Computed values

compound	space group	system	functional	remark	ΔEf [eV]
Ge₂Bi₂S₂Te₃	R3m	neutral S-on-Te antisite (S_Te) (next to 6 Bi), 36-atom cell, from the pure elements	r²SCAN+rVV10	-	-0.41
Zn₃HgS₄	R3m	neutral missing Hg atom (V_Hg) (site 2 of 2), 48-atom cell, from the pure elements	r2SCAN	-	1.97
Pd₂Ca₃	R3̄	neutral Pd-on-Ca antisite (Pd_Ca) (10-fold site), 30-atom cell, Ca-rich	HSE06	doubtful: it includes the strain energy of another functional's geometry	2.22
VSiSb	P4/nmm	neutral N interstitial (Nᵢ), 24-atom cell, from the pure elements	HSE06	doubtful: it includes the strain energy of another functional's geometry	2.31
InGa2Al3Sb6	Cm	neutral H interstitial, 36-atom cell, from the pure elements	PBEsol	doubtful	1.19
HfTa2Pt2S10	P-1	neutral Pt interstitial, 30-atom cell, from the pure elements	vdW-DF2	doubtful: it includes the strain energy of another functional's geometry	2.21
AlGa₂N₂As	Pm	neutral interstitial As (Asᵢ), 24-atom cell, from the pure elements	r²SCAN+D4	-	5.22
Fe₂MgBa₃O₉	P3̄m1	neutral missing O atom (V_O) (next to 2 Fe), 30-atom cell, from the pure elements	HSE06	doubtful: it includes the strain energy of another functional's geometry	-0.95
Cs2MgFeC6N6	Fm-3m	neutral C vacancy, 32-atom cell, from the pure elements	HSE06	doubtful: it includes the strain energy of another functional's geometry	3.37
Cu₂AuPd₅	I4/mmm	neutral C interstitial (Cᵢ), 32-atom cell, from the pure elements	PBEsol	-	1.16
Sr2Au3Al4Sb	P-4m2	neutral Au vacancy (4-fold site), 30-atom cell, from the pure elements	PET-OMAD-S (machine-learned potential)	-	1.02
Co₅Ru₃	Cmm2	neutral missing Co atom (V_Co) (next to 8 Co and 4 Ru), 32-atom cell, Ru-rich	MACE-MPA-0 (machine-learned potential)	-	2.14
TaNbWMo	Cmm2	neutral Nb vacancy, 36-atom cell, from the pure elements	PET-OMat-S (machine-learned potential)	-	3.52
TiCuO₃	P1̄	neutral Ti-on-Cu antisite (Ti_Cu), 30-atom cell, from the pure elements	PET-OMat-S+D3(BJ) (machine-learned potential)	-	-6.52
InZn₆Cu₆	C2/m	neutral missing Zn atom (V_Zn) (site 1 of 3), 26-atom cell, from the pure elements	PBEsol	doubtful	0.81
Al₄Cu₃Ag₂Ti	Cm	neutral missing Ag atom (V_Ag) (13-fold site), 30-atom cell, from the pure elements	PBEsol	-	0.58